Computed values

La2Ir3CuGe4 (space group P-4m2) by r2SCAN meta-GGA → resistivity times mean free path along worst axis 55.0 ×10⁻¹⁶ Ω m²
La-Sc-Ag compound LaSc2Ag2 (space group No. 127) by r2SCAN meta-GGA → resistivity times mean free path along worst axis 27.3 ×10⁻¹⁶ Ω m²
VO(SO4)·6H2O (space group No. 2) by r2SCAN+U+rVV10 → energy above hull 1 meV/atom, density 2.08 g/cm³ [experimental value: VOSO4(H2O)6 (stanleyite): density 1.95 g/cm³ (specific gravity)]
SrPt3O4 (space group Pm-3n) by r2SCAN meta-GGA → mean Bader charge (Sr) 1.59 e, mean Bader charge (Pt) 0.81 e, mean Bader charge (O) -1.00 e